First-principles data

| Formula | Space group | Case | Functional | Remark | Specific surface energy [J/m2] |
|---|---|---|---|---|---|
| Ta2VO6 | P42/mnm | (100) surface | r2SCAN+U | - | 1.38 |
| LaAu4Zn6 | P-6m2 | (20-21) face | r²SCAN | - | 0.97 |
| NpAsTe | P2_1/m | (001) face | r2SCAN+rVV10 | - | 0.38 |
| ScAsTe | Pnma | (102) face | r2SCAN+rVV10 | may be polar | 0.79 |
| Fe12Rh | R-3 | (02-21) face | r²SCAN | - | 2.57 |
| Ba3Nd4O9 | Cc | (110) face | r²SCAN | - | 0.88 |
| Sr2YSbO6 | P21/c | (111) surface | r²SCAN | - | 1.34 |
| Pd4Se | P-421c | (101) surface | r²SCAN | - | 1.21 |
| tetragonal tungsten bronze Ba3Ta5O15 | - | (101) face | r²SCAN | - | 1.05 |
| Sr8Pd23NbO32 | Imm2 | (110) surface | r²SCAN | - | 1.47 |
| CaFeO(AsO4) | P-1 | (110) face | r2SCAN+U | - | 0.45 |
| Mg2Si | Pnma | (112) face | r²SCAN | - | 0.80 |
| AgCuZnGeTe4 | I-4 | (110) face | r2SCAN+rVV10 | perhaps lowered by a distortion | 0.48 |
| ZrSnO3 | I4/m | (130) surface | r²SCAN | perhaps lowered by a distortion | 0.26 |
| Hf3MnN | Cmcm | (011) face | r²SCAN | - | 2.02 |
| Mg2Au | Pnma | (101) face | r²SCAN | - | 0.92 |
| ScTaOs2 | Fm-3m | (110) face | r²SCAN | - | 2.88 |
| SrPd3P2 | C2/m | (001) face | RPBE | - | 0.73 |
| YMgCu4 | F-43m | (111) surface | r²SCAN | - | 1.46 |
| Ca2YSbO6 | R-3 | (11-20) face | r²SCAN | - | 1.28 |
| mullite-type Al5O6(BO3) | - | (021) face | r²SCAN | may be polar | 1.44 |
| La3Pd4 | R-3 | (01-12) surface | GGA-PBEsol | - | 1.07 |
| ScHfNb2C4 | R3m | (01-18) face | r²SCAN | - | 1.57 |
| tetragonal Mo5Si3 | I4/mcm | (321) surface | r²SCAN | - | 2.57 |